compound & symmetry & case & theory & result \\
\hline
MgSc$_{3}$C & Pm-3m & - & r2SCAN & shear modulus μ 65 GPa; modulus of elasticity 157 GPa \\
Bi$_{3}$Sr$_{4}$ & I-43d & (611)-oriented surface & PBEsol & specific surface energy 0.55 J m⁻² \\